According to r2SCAN+rVV10//rev-vdW-DF2, Ru(cod)(CO)3 adsorbed on Ru(0001) precovered with 7.5 NH per nm² (1.59 nm² cell, cod: 1,5-cyclooctadiene) (remark: the same calculation in rev-vdW-DF2 missed its lab check on clean surfaces; it may split as it lands; the layer has a lower arrangement that the search missed) has an energy of adsorption (negative = exothermic) of -3.90 eV.

At the RPBE//rev-vdW-DF2 level, POF3 adsorbed on the Pt(111) surface (remark: the same calculation in rev-vdW-DF2 missed its lab check) shows an energy of adsorption (negative = exothermic) of 0.20 eV and an energy of formation from H2O(g), PH3(g), HF(g) and H2(g) of -1.03 eV.

At the r2SCAN+rVV10//rev-vdW-DF2 level, adsorbed MoO2F2 on Mo(110) with preadsorbed B at 23.2 atoms/nm² (surface cell area 1.12 nm²) (remark: the same calculation in rev-vdW-DF2 missed its lab check on clean surfaces) shows an energy of adsorption (negative = exothermic) of -1.98 eV.

According to r2SCAN+rVV10//rev-vdW-DF2, AlFI2 adsorbed on the (100) facet of NiAl with Al as the terminating layer (remark: the same calculation in rev-vdW-DF2 missed its lab check) has an energy of adsorption (negative = exothermic) of -3.15 eV and a ΔE_form (ref. Al(s), HF(g), HI(g), H2(g)) of -6.30 eV.

According to ωB97M-V//r2SCAN+rVV10, AlEt3 adsorbed on hydroxylated monoclinic HfO2(001), with 7.6 bridging OH per nm² (undissociated, 0.95 molecules/nm²) (remark: not checked against measurements; counts from the monomer, though the vapour can be largely dimers) has an adsorption energy, defined as E(adsorbate/surface) − E(surface) − E(free adsorbate) of -2.02 eV.

According to RPBE-D3//r2SCAN+rVV10, B2H6 adsorbed on GaN(0001), with NH2 on three in four of the top Ga atoms and NH3 on the rest (coverage 0.95 per nm², intact) (remark: not checked against measurements; the slab has an unscreened polarization field) has an adsorption energy, defined as E(adsorbate/surface) − E(surface) − E(free adsorbate) of -0.26 eV.

According to r2SCAN+rVV10//rev-vdW-DF2, CH3OH adsorbed on Rh(111) precovered with 3.0 PF3 per nm² (1.01 nm² cell) (remark: the same calculation in rev-vdW-DF2 missed its lab check on clean surfaces; the slab's lower magnetic state isn't used) has an energy of adsorption (negative = exothermic) of -0.95 eV and an adsorption energy relative to that on the clean surface (positive = destabilized) of -0.13 eV.

At the ωB97M-V//r2SCAN+rVV10 level, ZnEt2 adsorbed on GaAs(100)-(2×2), ending in As dimers with one H each (coverage 0.78 per nm², intact) (remark: not checked against measurements) shows an adsorption energy, defined as E(adsorbate/surface) − E(surface) − E(free adsorbate) of -0.76 eV.

At the r2SCAN+rVV10//rev-vdW-DF2 level, SiHCl3/NiSi(111) (Ni/Si termination, acac precoverage 1.9 × 10¹⁴ cm⁻²) (1.54 nm² cell, acac: acetylacetonate) (remark: the same calculation in rev-vdW-DF2 missed its lab check on clean surfaces) shows an energy of adsorption (negative = exothermic) of -0.51 eV.

According to ωB97M-V//r2SCAN+rVV10, SiMe3Cl adsorbed on AlN(0001), with three F for every four top Al atoms (undissociated, 1.00 molecules/nm²) (remark: not checked against measurements; the slab has an unscreened polarization field; at best metastable, as a reacted form is lower in r2SCAN+rVV10; a bond of the surface opens) has an adsorption energy, defined as E(adsorbate/surface) − E(surface) − E(free adsorbate) of -1.68 eV.

According to rev-vdW-DF2, adsorbed Ir(CH2CHCH2)(CO)3 on Ir(211) with preadsorbed H at 5.5 atoms/nm² (surface cell area 1.82 nm²) (remark: this method missed its lab check on clean surfaces; an adsorbed state may be short-lived; it may split as it lands) has an energy of adsorption (negative = exothermic) of -3.10 eV and an adsorption energy relative to that on the clean surface (positive = destabilized) of 0.87 eV.

According to vdW-DF2, pyridine adsorbed on bare TiC(100) (coverage 0.82 per nm², intact) (remark: the same calculation in r2SCAN+rVV10 missed its lab check) has an adsorption energy, defined as E(adsorbate/surface) − E(surface) − E(free adsorbate) of -0.85 eV.

According to RPBE-D3//r2SCAN+rVV10, tBuOH adsorbed on bare monoclinic ZrO2(-111) (undissociated, 0.75 molecules/nm²) (remark: at best metastable, as a reacted form is lower in r2SCAN+rVV10) has an adsorption energy, defined as E(adsorbate/surface) − E(surface) − E(free adsorbate) of -1.28 eV.

According to r2SCAN+rVV10//rev-vdW-DF2, SiH3CH3 adsorbed on Ru/Si-terminated CsCl-type RuSi(110) precovered with 2.1 tmm per nm² (0.97 nm² cell, tmm: trimethylenemethane) (remark: the same calculation in rev-vdW-DF2 missed its lab check on clean surfaces; it may split as it lands) has an energy of adsorption (negative = exothermic) of -1.71 eV and an adsorption energy relative to that on the clean surface (positive = destabilized) of 0.15 eV.

According to RPBE//rev-vdW-DF2, Ni(CO)4 adsorbed on the Si-terminated NiSi2(111) surface pre-covered by 5.2 I nm⁻² (surface cell area 1.15 nm²) (remark: the same calculation in rev-vdW-DF2 missed its lab check on clean surfaces) has an energy of adsorption (negative = exothermic) of 0.31 eV and an adsorption energy relative to that on the clean surface (positive = destabilized) of 0.11 eV.

According to HSE06-D3//r2SCAN+rVV10, SiMe3Cl adsorbed on amorphous Si3N4 with 4.3 F and 4.3 NH per nm² (undissociated, 0.86 molecules/nm²) (remark: not checked against measurements; one small patch, and a learned potential made the glass; the surface is metastable, as it has a lower form) has an adsorption energy, defined as E(adsorbate/surface) − E(surface) − E(free adsorbate) of -0.73 eV.